Computed values

- Mo₃ReS₇Te (P3m1, no. 156), neutral Re on the Mo site (site 1 of 3), 36-atom host supercell: r²SCAN+rVV10 mean outward relaxation of the nearest neighbours around the defect -0.023 angstrom, max. displacement of host atoms 0.023 angstrom
- In₅P₃As₂ (Cm, no. 8), neutral P-site vacancy (site 2 of 2), 30-atom host supercell: DFT (r2SCAN) mean outward relaxation of the nearest neighbours around the defect -0.247 angstrom, max. displacement of host atoms 0.345 angstrom